Computed values

ωB97M-V//ωB97X-D3(BJ) gives the gas-phase dissociative ionization e⁻ + SiBr(OMe)3 → SiBr(OMe)2 + OCH3⁺ (rearranged) + 2 e⁻ (remark: not checked against measurements) a thermodynamic energy threshold E_thr at 0 K of 12.37 eV.

B2GP-PLYP-D3(BJ)//ωB97X-D3(BJ) gives the gas-phase ion-pair formation e⁻ + MoCl3(NCMe)2 → MoCl2(NCMe)2⁺ + Cl⁻ + e⁻ (NCMe: acetonitrile) (remark: not checked against measurements) a thermodynamic energy threshold E_thr at 0 K of 6.09 eV.

CCSD(T)//ωB97X-D3(BJ) predicts that the gas-phase dissociative ionization e⁻ + SiO(OH)2 → Si(OH)2 + O⁺ + 2 e⁻ (remark: not checked against measurements) has a thermodynamic energy threshold E_thr at 0 K of 19.22 eV.

PBE0-D3(BJ)//ωB97X-D3(BJ) gives the gas-phase dissociative electron attachment e⁻ + Rh(SiH3)(CO)3 → Rh(SiH3)(CO)2⁻ + CO (remark: not checked against measurements) a thermodynamic energy threshold E_thr at 0 K of -0.22 eV.

r2SCAN-D4//ωB97X-D3(BJ) gives the gas-phase dissociative electron attachment e⁻ + TeCl(NEtMe) → TeCl + NEtMe⁻ (remark: not checked against measurements) a thermodynamic energy threshold E_thr at 0 K of 1.27 eV.

CCSD(T)//ωB97X-D3(BJ) gives the electron-induced dipolar dissociation of gaseous ZrClBr3 into Br⁻ and ZrClBr2⁺ (remark: not checked against measurements) a thermodynamic energy threshold E_thr at 0 K of 8.69 eV.

r2SCAN-D4//ωB97X-D3(BJ) predicts that the gas-phase dissociative ionization e⁻ + C7F8 → C7F7⁺ (SMILES F[C](F)c1c(F)c(F)c(F)c(F)c1F) + F + 2 e⁻ (parent molecule: octafluorotoluene) has a thermodynamic energy threshold E_thr at 0 K of 12.29 eV.

CCSD(T)//ωB97X-D3(BJ) predicts that the gas-phase dissociative ionization e⁻ + SiCl2(NH2) → SiCl(NH2)⁺ + Cl + 2 e⁻ (remark: not checked against measurements) has a thermodynamic energy threshold E_thr at 0 K of 11.65 eV.